DFT results

When CsLaSe2 (R-3m, rhombohedral) is calculated with PBEsol (remark: without LO-TO splitting), the highest zone-center phonon frequency is 160 cm⁻¹.
When Al5Co2Ir2Ni (P-1, triclinic) is calculated with HSE06, the density of states within about 0.4 eV of the Fermi level is 0.269 states/eV per atom.
We ran r²SCAN on β-Bi2O3 (remark: doubtful) and found that its hole mass (harmonic mean over directions) is 2.367 m_e.
When Ca2GaNi2Sn3 (Cm, monoclinic) (under an applied pressure of 0.5 GPa) is calculated with PBEsol, the density of states within about 0.2 eV of the Fermi level is 0.360 states/eV per atom.
We ran mBEEF on Al3LaPd2RhY2 (Amm2, orthorhombic) and found that its formation energy is -0.96 eV per atom.
When ordered Zr0.2Ti0.8Se2 (P-3m1, trigonal) (under an applied pressure of 1 GPa) is calculated with r2SCAN+D3(BJ), the change in volume is -2.902 %.
When Np3Te4 (I-43d, cubic) is calculated with r²SCAN, the net magnetic moment is 1.86 μB per atom.
When Ga3In5Se4Te4 (P3m1, trigonal) (biaxial ε∥ = -0.5%, (0001) plane) is calculated with rev-vdW-DF2, the energy relative to the unstrained cell is 0.389 meV/atom and the mean in-plane stress, positive in tension is -0.358 GPa.
When CoIrTi8 (P2_1/m, monoclinic) is calculated with PBEsol, the volume is 15.1 Å³ per atom.
When C4N5Se3 (P-1, triclinic) (constrained to the C4N5S3 lattice) is calculated with r2SCAN+D3(BJ), the mean distance to the nearest neighbour is 1.474 Å and the mean distance from the Se site to its 2 nearest neighbours is 1.813 Å.
We ran MACE-MPA-0+D3(BJ) (machine-learned potential) on ordered GaTe0.5Se0.5 (P3m1, trigonal) (P3m1 configuration, 0% heteroatomic pairs) and found that its volume is 26.9 Å³ per atom.
We ran HSE06+D3 on AlCl6Sb (C2/m, monoclinic) and found that its lattice constant a is 14.72 Å, its lattice constant b is 11.52 Å, its lattice constant c is 6.495 Å, its density is 2.325 g/cm³, its mean distance to the nearest neighbour is 2.206 Å and its β of the conventional cell is 110.4 °.